[SCAN+rVV10] monoclinic Ba2SbNbO6 (C2/m) (remark: doubtful): electron effective mass m* = 0.49 m₀